BaCa<sub>7</sub>Nb<sub>8</sub>O<sub>32</sub> [#1] was studied in r2SCAN, where its net magnetic moment μ equals 0.00 μB/atom.

Within r2SCAN, TiMgDy<sub>2</sub>O<sub>6</sub> [#14] is found to have a bulk modulus B<sub>0</sub> of 182 GPa.

Within r2SCAN, a (10-10) slab of Ti<sub>3</sub>Zr<sub>4</sub> [#176] is found to have a work function of 3.19 eV.

Within r2SCAN, AgCuCdSiTe4 [I-4] is found to have a formation energy from the elements of -0.23 eV atom⁻¹.

Within r2SCAN, Ga<sub>3</sub>NiMg<sub>3</sub> [#12] is found to have a modulus of rigidity of 29 GPa and an elastic modulus (E) of 77 GPa.

Within r2SCAN, Fe31RhPd32 [I4/mmm] is found to have a formation energy from the elements of -0.12 eV atom⁻¹.

A (1-10) slab of ZrLa<sub>8</sub>Sr<sub>2</sub>Si<sub>5</sub>O<sub>26</sub> [#1] was studied in r2SCAN, where its E<sub>surf</sub> equals 1.07 J m⁻².

Pt2Mo-type Ni<sub>2</sub>Mo was studied in r2SCAN, where its modulus of rigidity equals 103 GPa and its elastic modulus (E) equals 272 GPa.

Pd<sub>6</sub>MnMg<sub>2</sub> [#136] was studied in r2SCAN, where its modulus of rigidity equals 47 GPa and its elastic modulus (E) equals 126 GPa.

Bi<sub>2</sub>Tl<sub>2</sub>Y<sub>5</sub> [#64] was studied in r²SCAN+rVV10 (remark: the magnetic order is undecided), where its net magnetic moment μ equals 0.11 μB/atom.

hexagonal Y2O2S [P-3m1] was studied in r2SCAN, where its net magnetic moment μ equals 0.00 μB/atom.

Within r2SCAN, Ni13Ga9 [C2/m] (remark: −0.41 eV on another face) is found to have an E<sub>ad</sub> of N using r²SCAN of -0.09 eV.

Ba5Ga4Se10 [Fmm2] was studied in r²SCAN+rVV10, where its formation energy from the elements equals -1.63 eV atom⁻¹.

Within r²SCAN+rVV10, a (010) slab of Zn<sub>2</sub>BaO<sub>3</sub> [#71] is found to have an E<sub>surf</sub> of 1.02 J m⁻².

Within r2SCAN, the (211) surface of L10 PdZn [P4/mmm] is found to have a work function of 4.39 eV.

Within r2SCAN, TiLuSb [#139] is found to have a modulus of rigidity of 49 GPa and an elastic modulus (E) of 122 GPa.